Simulation summary

CaSn(AsO4)2 in C2/m / HSE06 / calculated Eg (direct): 4.41 eV
KBi3O6 in R3 / HSE06 / calculated Eg (direct): 2.12 eV
β-SrCN2 in R-3m / HSE06 / calculated Eg (direct): 5.43 eV
AuI in P42/ncm / HSE06 / calculated Eg (direct): 2.72 eV
K2ZrS3 in Cmc21 / HSE06 / calculated Eg (direct): 2.72 eV
Ta3SeI7 in P63mc / HSE06 / calculated Eg (direct): 1.26 eV
AgPb3SbTe5 in R3m / HSE06 / calculated Eg (direct): 0.64 eV
SbO2F in C2/c / HSE06 / calculated Eg (direct): 3.48 eV
BaTeF6 in Fdd2 / HSE06 / calculated Eg (direct): 7.15 eV / calculated band gap with SOC: 6.92 eV
TlNbOF4 in P21/c / HSE06 / calculated Eg (direct): 5.05 eV / calculated band gap with SOC: 4.94 eV
Cd(NO3)Br in P1 / r2SCAN+rVV10 / calculated Eg (direct): 3.38 eV
Na2GeSeCl2 in Pmn21 / HSE06 / calculated Eg (direct): 1.19 eV